Relaxed structures from a DFT study of these cases:
- interstitial F in RuO2 (P42/mnm)
- a neutral O vacancy in RuO2 (P42/mnm)
- F trapped at a vacancy of O in RuO2 (P42/mnm)
- a neutral Ru vacancy in RuO2 (P42/mnm)
- F trapped at a vacancy of Ru in RuO2 (P42/mnm)
- F migration by the interstitial mechanism in RuO2 (P42/mnm)

They can include metastable forms, forms that only their symmetry keeps from distorting, and reference structures, such as a clean host or a free molecule. Many lattices were held, and may come from another functional. Learned potentials proposed many of the starting structures, and made any amorphous part.

A supercell (1 F, 96 O and 48 Ru atoms), relaxed in r2SCAN:
145
Lattice="8.9758 8.9758 0 -8.9758 8.9758 0 0 8.9758 9.3422" pbc="T T T"
O 3.141 3.18 0.022
O 1.359 5.831 0.026
Ru 4.501 8.948 0.006
Ru -8.958 9.008 0.021
Ru -0.006 9.001 0
O 1.384 10.349 -0.001
O -1.327 16.586 0.004
O -7.542 10.366 0.056
O 0.679 3.478 1.488
O -0.897 5.342 1.548
O 3.816 5.635 1.473
O 0.852 8.132 1.548
O -5.379 9.807 1.537
O -3.62 12.616 1.526
Ru -2.232 6.737 1.556
Ru 2.221 6.784 1.554
O -3.615 8.095 1.554
O 5.376 8.081 1.563
O 3.628 9.838 1.556
O -0.885 9.874 1.552
O 8.104 9.866 1.565
Ru -2.273 11.226 1.553
Ru 2.268 11.217 1.56
Ru 6.709 11.22 1.553
Ru -6.691 11.261 1.611
O 0.884 12.574 1.555
O 5.355 12.602 1.55
O -0.854 14.318 1.553
O 3.611 14.342 1.552
Ru -2.208 15.697 1.556
Ru 2.23 15.701 1.557
O 0.88 17.089 1.565
F -6.481 13.161 2.466
Ru -0.014 4.47 3.103
O 1.261 5.977 3.117
O -1.355 7.616 3.111
O 3.086 7.64 3.117
Ru -4.483 8.94 3.126
Ru -0.005 9.014 3.119
Ru 4.496 8.961 3.114
O -3.108 10.318 3.111
O 5.854 10.343 3.115
O 1.386 10.359 3.12
O -1.385 12.091 3.108
O 3.133 12.099 3.117
O 7.586 12.086 3.121
Ru 0.003 13.441 3.111
Ru -4.556 13.476 3.074
Ru 4.493 13.48 3.112
O -3.116 14.786 3.124
O 1.362 14.823 3.114
O 5.875 14.837 3.115
O -1.355 16.582 3.119
O 3.109 16.56 3.115
Ru 0.005 17.967 3.12
O 1.399 19.314 3.14
O -5.369 11.594 3.279
O -8.029 12.573 4.638
O -0.858 5.338 4.66
Ru -2.205 6.727 4.667
Ru 2.2 6.761 4.665
O 0.872 8.159 4.686
O 3.627 9.849 4.671
O -0.879 9.88 4.686
Ru -2.272 11.225 4.657
Ru 2.269 11.23 4.683
Ru 6.718 11.223 4.671
O -3.599 12.643 4.664
O 0.874 12.576 4.672
O 5.362 12.601 4.673
O -5.411 14.348 4.661
O -0.871 14.322 4.669
O 3.62 14.349 4.67
Ru -2.236 15.69 4.669
Ru 2.226 15.696 4.676
O 5.375 17.039 4.671
O -3.615 17.061 4.668
O 0.869 17.076 4.676
O 3.596 18.682 4.729
O -0.876 18.834 4.675
Ru 2.314 20.135 4.683
O -1.33 7.622 6.221
Ru 0.012 9.027 6.242
O -3.142 10.327 6.213
O -5.823 12.063 6.232
O -1.398 12.094 6.221
O 3.13 12.117 6.24
Ru -0.008 13.444 6.225
Ru -4.5 13.492 6.206
Ru 4.502 13.489 6.225
O -7.624 14.846 6.22
O 1.36 14.816 6.234
O 5.9 14.834 6.228
O -3.122 14.851 6.232
O 3.102 16.545 6.247
O -5.869 16.581 6.224
O -1.372 16.585 6.223
Ru -4.49 17.941 6.225
Ru 4.495 17.88 6.25
Ru -0.004 17.958 6.227
O -3.126 19.32 6.226
O 1.374 19.318 6.24
O -1.362 21.057 6.223
Ru 0.033 22.404 6.204
O 1.4 10.373 6.253
O -0.868 9.88 7.803
Ru -2.282 11.218 7.768
Ru 2.283 11.251 7.815
O -3.629 12.608 7.767
O 0.865 12.575 7.786
O -5.378 14.339 7.772
O -0.877 14.341 7.78
O 3.635 14.37 7.781
Ru -6.753 15.713 7.78
Ru -2.24 15.716 7.784
Ru 2.215 15.697 7.798
Ru 6.803 15.705 7.774
O 5.4 17.049 7.802
O -8.091 17.117 7.795
O -3.618 17.075 7.786
O 0.854 17.079 7.786
O -5.352 18.831 7.784
O -0.882 18.831 7.782
O 3.63 18.794 7.791
Ru -2.258 20.197 7.781
Ru 2.272 20.178 7.789
O -3.617 21.579 7.787
O 0.902 21.55 7.779
O -0.836 23.284 7.764
O -1.432 12.097 9.316
Ru -0.042 13.429 9.325
Ru -4.49 13.48 9.333
Ru 4.529 13.534 9.332
O -3.117 14.846 9.338
O -5.868 16.567 9.337
O -1.368 16.591 9.339
O 3.087 16.611 9.323
Ru -4.504 17.935 9.338
O -3.135 19.321 9.338
O 5.847 19.313 9.337
O -1.38 21.064 9.338
O 3.136 21.062 9.341
Ru 0.014 22.411 9.333
O -3.029 23.81 9.313
O 1.361 23.807 9.339

A supercell (1 F, 96 O and 48 Ru atoms), relaxed in r2SCAN:
145
Lattice="8.9758 8.9758 0 -8.9758 8.9758 0 0 8.9758 9.3422" pbc="T T T"
O -1.365 3.115 0
O -3.131 5.867 0.004
O 1.371 5.862 0
O -1.374 7.612 0.003
O 3.123 7.602 -0.001
O -5.857 7.66 0.033
Ru 4.486 8.981 0.005
Ru -4.466 9.068 0.003
O 1.368 10.351 0
O 5.855 10.352 0.002
Ru 0.014 13.485 0.003
O 1.388 14.853 0.006
Ru -0.014 17.924 0.002
O -4.981 10.57 0.994
O 0.921 3.618 1.532
O 8.077 9.826 1.55
Ru -2.22 11.215 1.545
O -3.592 12.612 1.546
O -0.873 5.37 1.554
O 3.621 5.367 1.557
Ru -2.256 6.739 1.558
Ru 2.254 6.735 1.559
O -3.631 8.136 1.554
O 0.88 8.101 1.557
O 5.359 8.108 1.56
O -0.855 9.843 1.563
O 3.612 9.855 1.558
Ru -6.726 11.163 1.552
Ru 2.238 11.222 1.558
Ru 6.74 11.223 1.555
O 0.872 12.596 1.559
O 5.367 12.587 1.556
O -0.878 14.34 1.558
O 3.619 14.316 1.553
Ru -2.257 15.704 1.56
Ru 2.256 15.685 1.576
O 0.815 17.018 1.567
F -6.241 9.32 2.165
Ru 0.02 4.499 3.11
O 1.385 5.87 3.116
O -1.371 7.604 3.111
O 3.126 7.614 3.113
Ru 0.005 8.971 3.116
Ru 4.49 8.992 3.115
O -3.159 10.336 3.1
O 1.367 10.346 3.117
O 5.867 10.355 3.113
O -5.856 12.074 3.13
O -1.384 12.087 3.113
O 3.11 12.091 3.115
O 7.628 12.099 3.107
Ru -4.489 13.449 3.107
Ru 4.491 13.446 3.117
Ru -0.016 13.461 3.114
O -3.134 14.833 3.122
O 1.372 14.803 3.121
O 5.855 14.827 3.11
O -1.38 16.567 3.125
Ru -0.032 17.943 3.111
Ru -4.5 8.911 3.181
O 3.219 16.394 3.188
O 1.151 19.5 3.16
O 0.898 17.072 4.648
O -0.85 5.375 4.662
Ru -2.237 6.716 4.662
O -3.569 8.121 4.684
O 0.878 8.1 4.672
O -0.884 9.837 4.669
O 3.617 9.87 4.67
Ru -2.265 11.201 4.658
Ru 2.23 11.225 4.671
O -8.076 12.646 4.688
O -3.618 12.584 4.671
O 0.85 12.584 4.674
O 5.371 12.579 4.675
O -5.359 14.33 4.668
O -0.895 14.337 4.669
O 3.613 14.285 4.693
Ru -6.712 15.719 4.677
Ru -2.261 15.712 4.676
Ru 2.249 15.655 4.694
O -3.617 17.092 4.674
O -0.891 18.806 4.683
O 3.573 18.791 4.691
Ru -2.221 20.205 4.665
Ru 2.215 20.214 4.67
O -1.371 7.594 6.229
Ru -0.006 8.964 6.227
O -3.135 10.346 6.232
O 1.366 10.339 6.231
O -5.849 12.079 6.223
O -1.39 12.076 6.216
O 3.096 12.101 6.231
Ru 4.497 13.442 6.238
Ru -4.488 13.46 6.228
Ru -0.037 13.459 6.221
O -3.13 14.842 6.232
O 1.342 14.822 6.244
O 5.863 14.821 6.221
O -7.577 14.861 6.247
O -5.846 16.604 6.231
O -1.374 16.578 6.233
O 3.127 16.557 6.231
Ru 0.014 17.936 6.215
Ru 4.479 17.949 6.244
Ru -4.482 17.98 6.22
O -3.09 19.332 6.224
O 1.356 19.336 6.226
O -1.34 21.1 6.213
Ru 0.027 22.478 6.234
O -0.88 9.835 7.786
Ru -2.246 11.212 7.783
Ru 2.208 11.244 7.782
O -3.609 12.59 7.785
O 0.82 12.586 7.763
O -5.354 14.342 7.788
O -0.904 14.337 7.785
O 3.631 14.351 7.77
Ru -6.702 15.737 7.804
Ru -2.26 15.723 7.796
Ru 2.247 15.698 7.787
Ru 6.721 15.706 7.782
O -8.103 17.075 7.786
O -3.638 17.093 7.778
O 0.886 17.073 7.779
O 5.36 17.082 7.791
O -0.829 18.822 7.765
O 3.6 18.817 7.791
O -5.344 18.866 7.763
Ru -2.18 20.202 7.764
Ru 2.239 20.198 7.784
O -3.602 21.547 7.801
O 0.891 21.591 7.788
O -0.865 23.328 7.788
O 1.35 10.33 9.327
O 2.986 12.261 9.266
Ru -0.004 13.475 9.335
Ru 4.484 13.475 9.341
O 5.858 14.829 9.333
O 7.589 16.573 9.337
Ru 0.011 17.944 9.338
O -2.938 19.284 9.29
O -1.334 21.075 9.34
O 3.119 21.064 9.34
Ru 4.488 22.431 9.341

A supercell (1 F, 96 O and 48 Ru atoms), relaxed in r2SCAN:
145
Lattice="8.9758 8.9758 0 -8.9758 8.9758 0 0 8.9758 9.3422" pbc="T T T"
O -1.371 3.137 0.026
Ru 0.045 4.488 0.002
Ru 4.475 4.496 0.005
O -3.12 5.839 0.002
O -5.846 7.625 0.003
O -1.364 7.581 0
O 3.117 7.62 0.003
Ru 4.505 8.976 0.011
Ru 8.944 8.985 0.011
O -7.59 10.321 0.013
O 5.869 10.362 0.01
Ru 0.021 13.463 0
O -3.118 14.826 0.001
O 1.374 14.852 0.001
O 1.014 3.666 1.48
O -3.574 8.084 1.544
O -5.289 9.835 1.537
O 8.055 9.845 1.549
O 5.266 12.58 1.524
O -0.84 5.345 1.55
O 3.593 5.364 1.561
Ru -2.227 6.697 1.563
Ru 2.223 6.74 1.555
O 0.858 8.107 1.556
O 5.369 8.094 1.559
O 3.609 9.838 1.557
O -0.885 9.853 1.555
Ru -6.669 11.172 1.558
Ru -2.239 11.242 1.553
Ru 2.238 11.203 1.555
Ru 6.686 11.26 1.594
O -3.615 12.603 1.557
O 0.885 12.589 1.556
O -0.86 14.335 1.554
O 3.59 14.351 1.552
Ru -2.235 15.694 1.557
Ru 2.24 15.737 1.561
O 0.848 17.072 1.55
Ru 0.004 4.393 3.113
O 1.322 5.844 3.115
O -1.363 7.586 3.114
O 3.106 7.598 3.115
Ru -4.434 8.959 3.114
Ru -0.017 8.979 3.115
Ru 4.48 8.956 3.114
O 1.362 10.337 3.114
O -3.098 10.357 3.115
O 5.81 10.354 3.114
O -5.818 12.057 3.115
O -1.363 12.106 3.115
O 3.1 12.086 3.114
O 7.109 12.533 3.114
Ru -4.498 13.473 3.116
Ru 0.017 13.466 3.114
Ru 4.448 13.477 3.115
O -3.118 14.832 3.114
O 5.837 14.84 3.114
O 1.372 14.852 3.115
O -1.377 16.583 3.114
O 3.131 16.597 3.115
Ru -0.002 17.945 3.115
O 1.614 19.098 3.115
F -0.048 20.432 3.113
Ru 6.686 11.259 4.635
O -0.84 5.344 4.678
Ru 2.223 6.74 4.675
O -3.574 8.084 4.685
O 0.858 8.107 4.674
O -5.29 9.835 4.692
O 3.609 9.838 4.671
O -0.885 9.853 4.674
Ru -6.67 11.171 4.671
Ru -2.239 11.242 4.677
Ru 2.239 11.203 4.673
O -7.965 12.639 4.749
O -3.615 12.603 4.673
O 0.885 12.589 4.672
O 5.266 12.58 4.705
O -5.383 14.34 4.669
O -0.86 14.335 4.675
O 3.59 14.351 4.678
Ru -2.235 15.694 4.671
Ru 2.24 15.736 4.67
Ru 6.749 15.672 4.665
O -3.607 17.07 4.668
O 0.849 17.072 4.68
O -0.92 18.82 4.681
O -1.364 7.581 6.228
Ru -0.021 8.979 6.233
O 1.365 10.336 6.234
O -3.096 10.362 6.243
O -5.835 12.073 6.239
O -1.362 12.106 6.236
O 3.097 12.081 6.238
Ru -4.502 13.471 6.225
Ru 0.021 13.463 6.228
Ru 4.446 13.466 6.239
O -3.118 14.826 6.227
O 5.855 14.815 6.226
O 1.375 14.852 6.229
O -5.859 16.596 6.226
O -1.374 16.566 6.235
O 3.13 16.6 6.226
Ru 4.536 17.943 6.237
Ru -4.471 17.952 6.217
Ru -0.032 17.96 6.219
O -3.107 19.338 6.218
O 1.385 19.296 6.216
O -1.371 21.089 6.203
Ru 0.045 22.439 6.226
O -7.602 14.868 6.252
O -0.883 9.863 7.793
Ru -2.242 11.249 7.803
Ru 2.252 11.194 7.793
O -3.627 12.604 7.787
O 0.89 12.585 7.788
O -0.859 14.32 7.791
O -5.375 14.355 7.777
O 3.601 14.355 7.795
Ru -6.735 15.743 7.794
Ru -2.236 15.681 7.788
Ru 2.241 15.742 7.779
Ru 6.739 15.681 7.782
O -8.119 17.096 7.795
O -3.595 17.068 7.773
O 0.857 17.096 7.776
O 5.381 17.068 7.797
O -5.334 18.816 7.782
O -0.883 18.838 7.779
O 3.641 18.815 7.789
Ru -2.242 20.224 7.769
Ru 2.252 20.169 7.778
O -3.627 21.579 7.786
O 0.89 21.561 7.783
O -0.859 23.296 7.779
O 1.373 14.869 9.32
Ru -4.44 17.943 9.333
Ru -0.021 17.954 9.34
O -3.096 19.338 9.329
O 1.365 19.312 9.337
O -5.834 21.049 9.332
O -1.362 21.082 9.335
O 3.097 21.057 9.333
Ru 4.446 22.442 9.334
O -1.374 25.542 9.336

A supercell (1 F, 95 O and 48 Ru atoms), relaxed in r2SCAN:
144
Lattice="8.9758 8.9758 0 -8.9758 8.9758 0 0 8.9758 9.3422" pbc="T T T"
F 1.349 1.35 -0.001
O -1.372 3.116 0
O 3.124 3.123 0
Ru -4.485 4.491 0
Ru -0.001 4.483 0
Ru 4.489 4.489 0
O -3.116 5.862 0
O 1.371 5.856 0
O 5.852 5.855 0
O -5.859 7.603 0
O -1.367 7.608 0
O 3.113 7.603 0
O 7.557 7.557 0
Ru 8.868 8.868 0
Ru -4.493 8.975 0.001
Ru 0.002 8.978 0
Ru 4.484 8.973 0
O -3.122 10.349 0
O 1.37 10.348 0
O 5.855 10.344 0
O -1.372 12.089 0
O 3.12 12.095 0
Ru -0.004 13.461 0
O 1.367 14.832 0
O 8.085 9.826 1.549
O 0.852 17.062 1.549
O 0.884 3.614 1.558
O -0.874 5.357 1.553
O 3.617 5.364 1.558
Ru -2.241 6.735 1.555
Ru 2.241 6.729 1.558
O -3.618 8.104 1.554
O 0.874 8.104 1.557
O 5.354 8.098 1.56
O -0.874 9.85 1.557
O 3.613 9.847 1.556
O -5.364 9.86 1.558
Ru -2.247 11.217 1.558
Ru 2.246 11.223 1.553
Ru 6.728 11.219 1.557
Ru -6.687 11.265 1.612
O -3.612 12.594 1.558
O 0.871 12.591 1.556
O 5.364 12.593 1.556
O -0.88 14.33 1.56
O 3.615 14.338 1.556
Ru -2.258 15.695 1.572
Ru 2.243 15.704 1.556
Ru -0.004 4.483 3.115
O 1.367 5.855 3.114
O -1.367 7.608 3.11
O 3.114 7.603 3.115
Ru -4.494 8.973 3.115
Ru 0.002 8.978 3.114
Ru 4.484 8.973 3.115
O -3.122 10.345 3.114
O 1.372 10.349 3.107
O 5.852 10.346 3.114
O -5.847 12.105 3.129
O -1.373 12.09 3.115
O 3.121 12.096 3.105
O 7.608 12.085 3.112
Ru -4.478 13.474 3.118
Ru -0.004 13.461 3.115
Ru 4.491 13.466 3.112
O -3.117 14.836 3.128
O 1.369 14.829 3.114
O 5.861 14.839 3.111
O -1.366 16.585 3.116
O 3.11 16.583 3.112
Ru 0.006 17.958 3.114
O 1.379 19.331 3.127
O -0.876 5.363 4.67
Ru -2.239 6.738 4.665
Ru 2.239 6.73 4.673
O -3.613 8.101 4.67
O 0.875 8.105 4.67
O 3.611 9.848 4.668
O -0.873 9.85 4.671
Ru -2.247 11.216 4.673
Ru 2.247 11.223 4.656
Ru 6.729 11.215 4.67
O -3.61 12.592 4.676
O 0.872 12.589 4.668
O 5.366 12.591 4.667
O -5.362 14.341 4.676
O -0.876 14.339 4.673
O 3.614 14.34 4.667
Ru -2.239 15.714 4.678
Ru 2.239 15.705 4.67
O -3.613 17.078 4.672
O 0.875 17.08 4.672
O -0.873 18.826 4.672
O 3.612 18.824 4.675
Ru 2.247 20.2 4.687
O 0.873 21.565 4.675
O -1.367 7.609 6.227
Ru 0.005 8.982 6.229
O -3.124 10.346 6.229
O 1.378 10.355 6.216
O -5.855 12.097 6.238
O -1.368 12.085 6.231
O 3.129 12.104 6.214
Ru -4.485 13.467 6.23
Ru -0.004 13.458 6.227
Ru 4.498 13.473 6.225
O -7.607 14.829 6.229
O -3.114 14.839 6.232
O 1.367 14.831 6.228
O 5.858 14.835 6.215
O -5.866 16.583 6.231
O -1.367 16.584 6.234
O 3.115 16.579 6.228
Ru -4.494 17.948 6.228
Ru 4.484 17.948 6.227
Ru 0.002 17.954 6.229
O -3.122 19.321 6.228
O 1.372 19.326 6.236
O -1.372 21.066 6.227
Ru -0.004 22.437 6.227
Ru 2.29 11.265 7.731
O -0.891 9.827 7.794
Ru -2.248 11.219 7.786
O -3.612 12.593 7.787
O 0.884 12.59 7.785
O -5.361 14.338 7.787
O -0.873 14.333 7.789
O 3.617 14.339 7.784
Ru -6.733 15.704 7.786
Ru -2.241 15.711 7.788
Ru 2.241 15.705 7.785
Ru 6.718 15.695 7.771
O -8.124 17.061 7.793
O -3.618 17.079 7.789
O 0.875 17.08 7.786
O 5.354 17.074 7.783
O -5.363 18.835 7.785
O -0.874 18.826 7.786
O 3.613 18.823 7.786
Ru -2.247 20.193 7.785
Ru 2.246 20.199 7.79
O -3.612 21.57 7.785
O 0.871 21.566 7.787
O -0.879 23.306 7.783

A supercell (1 F, 96 O and 47 Ru atoms), relaxed in r2SCAN:
144
Lattice="8.9758 8.9758 0 -8.9758 8.9758 0 0 8.9758 9.3422" pbc="T T T"
F 0.307 0.307 0
O -1.361 3.087 0
Ru -4.483 4.486 0
Ru 0.002 4.483 0
O 1.368 5.849 0
O -3.119 5.852 0
O -5.88 7.608 0
O -1.366 7.602 0
O 3.114 7.6 0
Ru -4.485 8.97 0
Ru 0.004 8.973 0
Ru 4.479 8.964 0
O -3.12 10.338 0
O 1.372 10.342 0
O 5.87 10.328 0
O -7.444 10.5 0
O -5.825 12.118 0
O -1.367 12.081 0
O 3.126 12.094 0
Ru -0.005 13.448 -0.001
Ru -4.472 13.473 0
O -3.111 14.836 0
O 1.358 14.84 0
O -1.461 16.481 0
Ru -2.228 15.717 1.545
O 0.867 3.619 1.566
O -0.872 5.358 1.55
O 3.622 5.366 1.555
Ru -2.24 6.729 1.557
Ru 2.238 6.726 1.556
O -3.61 8.098 1.55
O 0.873 8.099 1.563
O 5.353 8.107 1.563
O -5.35 9.836 1.566
O -0.871 9.841 1.563
O 3.607 9.839 1.552
Ru -6.721 11.224 1.572
Ru -2.242 11.207 1.556
Ru 2.247 11.217 1.557
Ru 6.738 11.2 1.569
O -3.602 12.591 1.555
O 0.871 12.577 1.551
O 5.375 12.577 1.562
O -0.863 14.32 1.563
O 3.607 14.342 1.562
Ru 2.231 15.707 1.569
O 7.996 9.92 1.841
O 0.952 16.967 1.84
Ru -0.006 4.49 3.117
O 1.369 5.852 3.12
O -1.369 7.599 3.118
O 3.113 7.597 3.121
Ru -4.479 8.964 3.117
Ru 0.003 8.972 3.12
Ru 4.472 8.97 3.117
O -3.118 10.339 3.12
O 1.374 10.345 3.118
O 5.794 10.376 3.14
O -5.842 12.102 3.098
O -1.371 12.081 3.121
O 3.118 12.087 3.121
O 7.57 12.137 3.137
Ru 0.001 13.441 3.116
Ru -4.476 13.468 3.104
Ru 4.493 13.462 3.119
O -3.122 14.824 3.098
O 1.406 14.764 3.14
O 5.867 14.837 3.122
O 3.17 16.538 3.137
O -1.378 16.565 3.11
Ru -0.001 17.944 3.073
O 1.386 19.332 3.113
O 0.871 8.104 4.681
O -0.867 9.838 4.681
O 3.606 9.839 4.679
Ru -6.727 11.219 4.667
Ru -2.259 11.223 4.676
Ru 2.25 11.219 4.676
Ru 6.717 11.223 4.667
O -3.618 12.594 4.658
O 0.871 12.576 4.679
O 5.359 12.594 4.684
O -5.352 14.326 4.658
O -0.872 14.335 4.662
O 3.624 14.326 4.684
O 8.104 14.335 4.679
Ru -6.722 15.686 4.675
Ru -2.241 15.703 4.661
Ru 2.254 15.686 4.666
Ru 6.735 15.705 4.681
O -3.609 17.073 4.662
O 0.871 17.08 4.661
O 5.367 17.074 4.68
O -0.867 18.814 4.662
O 3.606 18.815 4.663
O 0.871 21.552 4.663
O -1.379 7.59 6.232
O -3.182 10.376 6.202
O 1.386 10.356 6.229
O -5.858 12.087 6.222
O -1.407 12.138 6.205
O 3.134 12.102 6.245
Ru -4.483 13.461 6.223
Ru -0.006 13.465 6.226
Ru 4.5 13.469 6.238
O -7.57 14.765 6.202
O -3.109 14.836 6.22
O 1.369 14.827 6.222
O 5.854 14.824 6.245
O -5.806 16.538 6.205
O -1.369 16.574 6.224
O 3.113 16.572 6.221
Ru -4.479 17.939 6.225
Ru 0.003 17.948 6.221
Ru 4.472 17.945 6.225
O -3.118 19.315 6.222
O 1.374 19.32 6.225
O -1.371 21.057 6.221
Ru 0.001 22.418 6.225
Ru -0.001 8.969 6.269
O -0.98 9.921 7.501
O -8.025 16.967 7.503
Ru -2.238 11.2 7.773
Ru 2.255 11.223 7.771
O -3.601 12.577 7.781
O 0.867 12.594 7.776
O -5.369 14.342 7.781
O -0.872 14.333 7.792
O 3.622 14.342 7.788
Ru -6.745 15.707 7.773
Ru -2.24 15.705 7.785
Ru 2.238 15.702 7.785
Ru 6.747 15.717 7.798
O -3.61 17.074 7.792
O 0.873 17.075 7.779
O 5.352 17.083 7.779
O -5.35 18.811 7.776
O -0.871 18.816 7.779
O 3.607 18.814 7.791
Ru -2.242 20.183 7.785
Ru 2.247 20.193 7.786
O -3.602 21.567 7.787
O 0.871 21.553 7.79
O -0.863 23.297 7.778

A supercell (1 F, 96 O and 47 Ru atoms), relaxed in r2SCAN:
144
Lattice="8.9758 8.9758 0 -8.9758 8.9758 0 0 8.9758 9.3422" pbc="T T T"
O -1.368 3.106 -0.001
O 3.116 3.116 -0.001
Ru -4.487 4.489 0
Ru 0.002 4.485 0
Ru 4.482 4.484 0
O -3.121 5.856 0
O 1.368 5.853 0
O 5.849 5.851 0
O 7.547 7.547 0
O -5.87 7.607 -0.001
O -1.366 7.609 0
O 3.118 7.606 0
O 8.466 8.472 0
Ru -4.491 8.977 0
Ru 0.002 8.978 0
Ru 4.48 8.972 0
O -3.125 10.345 -0.001
O 1.371 10.347 0
O 5.874 10.331 0
O -1.37 12.093 -0.001
O 3.124 12.098 0
Ru -0.005 13.456 -0.001
O 1.353 14.851 0
O -3.613 8.105 1.55
O 0.876 3.607 1.557
O -0.872 5.362 1.55
O 3.611 5.361 1.555
Ru -2.241 6.734 1.552
Ru 2.24 6.731 1.555
O 0.874 8.105 1.561
O 5.353 8.1 1.566
O -0.872 9.85 1.561
O 3.609 9.845 1.553
O -5.37 9.852 1.557
Ru -6.707 11.245 1.583
Ru -2.246 11.216 1.555
Ru 2.246 11.222 1.553
Ru 6.742 11.208 1.566
O -3.615 12.588 1.555
O 0.87 12.587 1.553
O 5.373 12.581 1.561
O -0.878 14.328 1.566
O 3.604 14.348 1.561
Ru -2.259 15.693 1.578
Ru 2.232 15.718 1.566
O 8.035 9.943 1.808
O 0.967 17.011 1.808
Ru -0.005 4.491 3.113
O 1.369 5.855 3.118
O -1.366 7.609 3.11
O 3.113 7.6 3.12
Ru -4.484 8.972 3.113
Ru 0.002 8.979 3.117
Ru 4.475 8.973 3.117
O -3.122 10.347 3.118
O 1.372 10.349 3.11
O 5.811 10.371 3.133
O -5.856 12.096 3.111
O -1.376 12.089 3.12
O 3.12 12.095 3.112
O 7.573 12.14 3.138
Ru -4.488 13.464 3.107
Ru -0.003 13.451 3.116
Ru 4.49 13.466 3.114
O -3.122 14.83 3.129
O 1.394 14.788 3.133
O 5.862 14.838 3.114
O 3.165 16.549 3.138
O -1.383 16.568 3.124
Ru 0.012 17.963 3.073
O 1.398 19.351 3.127
O -0.87 5.367 4.675
Ru -2.241 6.735 4.66
O -3.608 8.107 4.675
O 0.87 8.113 4.678
O -0.865 9.845 4.678
O 3.609 9.844 4.674
Ru -6.727 11.225 4.681
Ru -2.257 11.226 4.676
Ru 2.248 11.224 4.661
Ru 6.719 11.225 4.666
O -3.623 12.594 4.662
O 0.869 12.585 4.674
O 5.352 12.594 4.679
O -5.358 14.329 4.663
O -0.87 14.343 4.667
O 3.617 14.328 4.679
Ru -6.726 15.695 4.675
Ru -2.24 15.712 4.682
Ru 2.249 15.695 4.666
O -3.608 17.083 4.667
O 0.871 17.089 4.664
O -0.865 18.821 4.664
O 3.609 18.821 4.668
O 0.869 21.561 4.668
O -1.384 7.592 6.218
O -3.165 10.371 6.209
O 1.398 10.373 6.214
O -5.856 12.095 6.23
O -1.403 12.14 6.203
O 3.119 12.095 6.23
Ru -4.486 13.466 6.228
Ru -0.005 13.466 6.229
Ru 4.487 13.463 6.234
O -7.581 14.788 6.208
O -3.114 14.839 6.228
O 1.369 14.83 6.223
O 5.853 14.83 6.213
O -5.811 16.549 6.204
O -1.365 16.586 6.233
O 3.113 16.575 6.221
Ru -4.485 17.947 6.229
Ru 4.475 17.949 6.225
Ru 0.003 17.955 6.225
O -3.122 19.322 6.223
O 1.372 19.325 6.232
O -1.376 21.064 6.221
Ru -0.003 22.427 6.225
Ru 0.01 8.987 6.269
O -0.941 9.943 7.534
O -8.011 17.009 7.533
Ru -2.234 11.208 7.775
Ru 2.268 11.243 7.759
O -3.603 12.582 7.78
O 0.876 12.582 7.785
O -5.372 14.348 7.78
O -0.872 14.338 7.792
O 3.611 14.336 7.787
Ru -6.745 15.717 7.775
Ru -2.241 15.71 7.79
Ru 2.24 15.707 7.786
Ru 6.717 15.693 7.764
O -3.613 17.081 7.792
O 0.874 17.081 7.781
O 5.352 17.075 7.776
O -5.37 18.827 7.785
O -0.872 18.825 7.781
O 3.61 18.821 7.788
Ru -2.246 20.192 7.786
Ru 2.246 20.198 7.789
O -3.616 21.564 7.787
O 0.87 21.563 7.788
O -0.877 23.304 7.775
F 1.348 10.322 9.341
